Computed values

monoclinic TiBa2O4 (temperature: 300) was studied in Boltzmann equation in the hybrid HSE06, where its mean lattice thermal conductivity at 300 K by the Boltzmann equation in HSE06 equals 1.09 W/(m K), its lattice thermal conductivity in its worst direction at 300 K by the Boltzmann equation in HSE06 equals 0.95 W/(m K), its ratio of the best direction's lattice thermal conductivity to the worst's at 300 K by the Boltzmann equation in HSE06 equals 1.38, its mean width of the phonons, as a share of their frequency, in HSE06 at 300 K equals 5.7 % and its share of the lattice thermal conductivity that is tunnelling between modes in HSE06 at 300 K equals 35 %.
The (31-1) surface of InAu3Ag3 [Cm] was studied in r2SCAN, where its surface energy equals 0.8 J/m2.
The (001) surface of Ru2Te3Se [P2_1] was studied in r2SCAN, where its surface energy equals 0.8 J/m2.
Within r2SCAN, the (11-22) surface of BaAs2O6 [P-31m] is found to have an ionization energy of 6.8 eV.
WAl2O6 [P4_2/mnm] was studied in r2SCAN, where its calculated least direct gap equals 2.01 eV.
IrOs2Re4 [P2_1/m] was studied in r2SCAN, where its volume equals 14 Å³/atom.
Within r2SCAN+rVV10, CaNiCo2O6 [R-3] is found to have a bulk modulus of 135 GPa.
Na2ScInS4 [R-3m] was studied in TASK, where its calculated excess of the least direct gap over the band gap in TASK equals 0.29 eV.
Within HSE06, ZnMgSiO4 [R3] is found to have a calculated band gap of 5.5 eV.
Within r2SCAN with the coupling to phonons, NiYB2 [Pnma] (spin-orbit: if heavy) is found to have a Sommerfeld coefficient γ in r2SCAN, with any correction for spin-orbit coupling of 7.13 mJ/(mol K²).
Within r2SCAN+rVV10, Pd3As2Se8 [P-3m1] is found to have a net moment of 0.0 μB/atom.
Within r2SCAN, AcHO [Pnma] is found to have a volume of 17 Å³/atom.
Th4Nd3N7 [R3] was studied in PBEsol, where its volume equals 17 Å³/atom.
Within r2SCAN, NiZn2Mg6O9 [P-3m1] is found to have a density of 4.72 g/cm³, an energy above competing phases of 34 meV/atom and a cohesive energy of 4.86 eV/atom.
AlAcO3 [Pm-3m] was studied in r2SCAN, where its energy of formation equals -3.6 eV/atom.
CuMg [Pm-3m] was studied in r2SCAN, where its ratio of the second-greatest to the greatest of the three principal plasma energies equals 1, its share of sunlight that a flat surface absorbs equals 18 %, its transmittance of daylight through a film 10 nm thick equals 21 %, its plasmonic quality −ε1/ε2 at 800 nm equals 1.25, its reflectance at 800 nm equals 79 % and its contrast of the reflectance between polarisations at 800 nm equals 0 points.
Within r2SCAN, GdSbSiO6 [P312] (temperature: 300) (remark: without scattering by spins) is found to have a lattice thermal conductivity in its best direction at 300 K by the Boltzmann equation in r2SCAN of 11.47 W/(m K), a mean lattice thermal conductivity with one isotope of each element at 300 K by the Boltzmann equation in r2SCAN of 10.86 W/(m K), a lattice thermal conductivity along a at 300 K by the Boltzmann equation in r2SCAN of 11.47 W/(m K), a lattice thermal conductivity along b at 300 K by the Boltzmann equation in r2SCAN of 11.47 W/(m K) and a lattice thermal conductivity along c at 300 K by the Boltzmann equation in r2SCAN of 9.23 W/(m K).
AlAu3 [Pm-3m] was studied in r2SCAN, where its density equals 15.27 g/cm³, its energy above competing phases equals 89 meV/atom, its cohesive energy equals 3.63 eV/atom and its states at Fermi level equals 0.29 per eV per atom.
The (11-24) surface of TiHfB4 [P6/mmm] was studied in r2SCAN, where its work function equals 4.1 eV.
IrPTe [Pbca] (temperature: 300) was studied in Boltzmann equation in r2SCAN, where its mean lattice thermal conductivity in r2SCAN at 300 K equals 24.7 W/(m K), its lattice thermal conductivity in its worst direction at 300 K by the Boltzmann equation in r2SCAN equals 16.76 W/(m K), its ratio of the best direction's lattice thermal conductivity to the worst's at 300 K by the Boltzmann equation in r2SCAN equals 1.78, its mean width of the phonons, as a share of their frequency, at 300 K by the Boltzmann equation in r2SCAN equals 0.20 % and its share of the lattice thermal conductivity that is tunnelling between modes at 300 K by the Boltzmann equation in r2SCAN equals 0.41 %.
MnHfO3 [R-3] was studied in r2SCAN+U, where its largest atomic moment equals 4.23 μB, its magnetisation equals 0.00 T and its lead of parallel spins over the best other order equals -12 meV per magnetic atom.
Within r2SCAN, the (321) surface of Zn4P6N12S [I-43m] (remark: may be polar) is found to have a surface energy of 2.1 J/m2.
AlHF2 [Cc] was studied in r2SCAN, where its calculated least direct gap equals 6.15 eV.
MoLu2O6 [P2/c] was studied in r2SCAN, where its net moment equals 0.0 μB/atom.